We ran r2SCAN+D3(BJ) on a 2D sheet of monoclinic BiSbSeTe2 (#11) (1 ML) and found that its enthalpy of formation is -0.2 eV per atom.
We ran r2SCAN on monoclinic NbWTi2O8 (#8) and found that its enthalpy of formation is -2.8 eV per atom.
We ran r2SCAN on AgCu5I6 (Pm) (remark: doubtful: it includes the strain energy of another functional's geometry) and found that its enthalpy of formation is -0.3 eV per atom.
We ran r2SCAN on triclinic Li4SeSO8 (#2) and found that its enthalpy of formation is -1.8 eV per atom.
When trigonal ordered Sn0.25Si0.25Ge0.5 (#156) is calculated with PBE (remark: doubtful: it includes the strain energy of another functional's geometry), the enthalpy of formation is 0.1 eV per atom.
We ran PBEsol on tetragonal La2Y2Sc3AlO12 (#81) and found that its enthalpy of formation is -3.5 eV per atom.
When orthorhombic Nb2O5 (#59) is calculated with MACE-MPA-0 (machine-learned potential), the enthalpy of formation is -2.7 eV per atom. Experiment gives Nb2O5 (phase not stated) a formation enthalpy of -463.2 kcal/mol (298 K).
We ran LDA on Nb3Co5Ni3 (Cm) (remark: doubtful: it includes the strain energy of another functional's geometry) and found that its enthalpy of formation is -0.2 eV per atom.
When orthorhombic Sn2SiGeO8 (#44) is calculated with PBE+D3(BJ), the enthalpy of formation is -1.8 eV per atom.
We ran PBE on monoclinic In3Cu5O4 (#3) and found that its enthalpy of formation is -0.4 eV per atom.
We ran SevenNet-0 (machine-learned potential) on VW3Si8 (Immm) and found that its enthalpy of formation is -0.4 eV per atom.
We ran PBE+D3 on monoclinic ordered Sn0.5Si0.5O2 (#3) (remark: doubtful: it includes the strain energy of another functional's geometry) and found that its enthalpy of formation is -2.0 eV per atom.